compound; system; theory; remark; result
polar orthorhombic (Pca21) Hf0.5Zr0.5O2 with Ba on 3.12% of the cation sites and compensating vacancies on 1.56% of the O sites; (111) film at +1% biaxial strain, one quasi-random Zr16Hf15BaO63 cell, uniform polarization reversal with oxygen crossing the cation planes, through Pbcm; DFT-PBEsol; not checked against measurements; "ΔE_sw (switching barrier) 150.0 meV per formula unit; ΔE(reversed − initial), same dopant site occupancy 1.9 meV per formula unit; c-axis spontaneous polarization, half the polarization change on switching 65.6 μC cm⁻²"
polar orthorhombic (Pca21) HfO2 with Sc on 12.5% of the cation sites and compensating vacancies on 3.12% of the O sites; (001) film at 0% biaxial strain, one quasi-random Hf28Sc4O62 cell, uniform polarization reversal with the polar and spacer layers swapping roles; DFT-PBEsol; not checked against measurements; "ΔE_sw (switching barrier) 56.8 meV per formula unit; ΔE(reversed − initial), same dopant site occupancy 30.2 meV per formula unit; c-axis spontaneous polarization, half the polarization change on switching 45.4 μC cm⁻²"
Hf0.5Zr0.5O2 in the polar orthorhombic Pca2_1 phase; (011) film at 0% biaxial strain, one quasi-random Hf16Zr16O64 cell, uniform polarization reversal with oxygen crossing the cation planes, through Pbcm; DFT-PBEsol; not checked against measurements; "ΔE_sw (switching barrier) 155.0 meV per formula unit; c-axis spontaneous polarization, half the polarization change on switching 66.9 μC cm⁻²"
polar orthorhombic (Pca21) ZrO2 with Tm on 6.25% of the cation sites and compensating vacancies on 1.56% of the O sites; stress-free, one quasi-random Zr30Tm2O63 cell, uniform polarization reversal with the polar and spacer layers swapping roles; DFT (LDA); not checked against measurements; "ΔE_sw (switching barrier) 29.8 meV per formula unit; ΔE(reversed − initial), same dopant site occupancy 16.1 meV per formula unit; c-axis spontaneous polarization, half the polarization change on switching 50.4 μC cm⁻²"
wurtzite Zn0.67Mg0.33O with Ga on 4.17% of the cation sites and compensating vacancies on 2.08% of the cation sites; stress-free, one quasi-random Zn29Mg16Ga2O48 cell, uniform polarization reversal through the layered hexagonal structure; r2SCAN+rVV10; not checked against measurements; "ΔE_sw (switching barrier) 37.7 meV per formula unit; ΔE(reversed − initial), same dopant site occupancy -1.7 meV per formula unit"
polar orthorhombic (Pca21) Hf0.5Zr0.5O2 with Sr on 3.12% of the cation sites and compensating vacancies on 1.56% of the O sites; (001) film at -2% biaxial strain, one quasi-random Zr16Hf15SrO63 cell, uniform polarization reversal with oxygen crossing the cation planes, through Pbcm; DFT-PBEsol; not checked against measurements; "ΔE_sw (switching barrier) 128.5 meV per formula unit; ΔE(reversed − initial), same dopant site occupancy 0.6 meV per formula unit; c-axis spontaneous polarization, half the polarization change on switching 63.9 μC cm⁻²"
polar orthorhombic (Pca21) HfO2 with uncompensated vacancies on 3.12% of the O sites; (001) film at +2% biaxial strain, Hf32O62 cell, uniform polarization reversal with oxygen crossing the cation planes, through Pbcm; DFT (r2SCAN); not checked against measurements; "ΔE_sw (switching barrier) 163.1 meV per formula unit; ΔE(reversed − initial), same dopant site occupancy 0.0 meV per formula unit; c-axis spontaneous polarization, half the polarization change on switching 70.9 μC cm⁻²"
polar o-HfO2 co-doped on the cation sublattice with Ba (3.12%) and Nb (6.25%); stress-free, one quasi-random Hf29Nb2BaO64 cell, lowest unconstrained path found for polarization reversal in 32 formula units; DFT (LDA); "not checked against measurements; the saddle is unconfirmed"; ΔE_sw (switching barrier) 56.5 meV per formula unit
polar orthorhombic (space group No. 29) ZrO2 with Mg on 3.12% of cation sites, compensating V_O on 1.56% and uncompensated V_O on 3.12% of O sites; stress-free, one quasi-random Zr31MgO61 cell, uniform polarization reversal with oxygen crossing the cation planes, through Pbcm; DFT (r2SCAN); not checked against measurements; "ΔE_sw (switching barrier) 132.0 meV per formula unit; ΔE(reversed − initial), same dopant site occupancy 15.0 meV per formula unit; c-axis spontaneous polarization, half the polarization change on switching 67.3 μC cm⁻²"
polar orthorhombic (Pca21) ZrO2 with La on 6.25% of the cation sites and compensating vacancies on 1.56% of the O sites; (111) film at -3% biaxial strain, one quasi-random Zr30La2O63 cell, lowest unconstrained path found for polarization reversal in 32 formula units; HSE06 on r2SCAN+rVV10 geometries; not checked against measurements; ΔE_sw (switching barrier) 34.3 meV per formula unit
wurtzite ZnO with Ca on 16.7% of the cation sites; stress-free, one quasi-random Zn40Ca8O48 cell, uniform polarization reversal through the layered hexagonal structure; DFT (LDA); not checked against measurements; "ΔE_sw (switching barrier) 90.2 meV per formula unit; ΔE(reversed − initial), same dopant site occupancy 0.9 meV per formula unit; c-axis spontaneous polarization, half the polarization change on switching 78.9 μC cm⁻²"
polar orthorhombic (Pca21) ZrO2 with Nd on 6.25% of the cation sites and compensating vacancies on 1.56% of the O sites; (111) film at +2% biaxial strain, one quasi-random Zr30Nd2O63 cell, lowest unconstrained path found for polarization reversal in 32 formula units; DFT (LDA); "not checked against measurements; the saddle is unconfirmed; its saddle is one of uniform reversal"; ΔE_sw (switching barrier) 22.1 meV per formula unit